DFT results

| formula | space group | system | functional | computed band gap E_g [eV] |
|---|---|---|---|---|
| KInBr3 | R3 | with the lattice vectors of KInCl3 | GW (G0W0@r²SCAN) | 2.40 |
| RbIrF6 | R-3m | on the lattice of KIrF6 | hybrid DFT (HSE06) | 1.80 |
| BaLaFeTaO6 | I-4 | uniaxially strained by -2.4% along [100], zero transverse strain | DFT (r2SCAN) | 0.00 |
| SrLaInO4 | I4mm | - | evGW0@r²SCAN | 4.66 |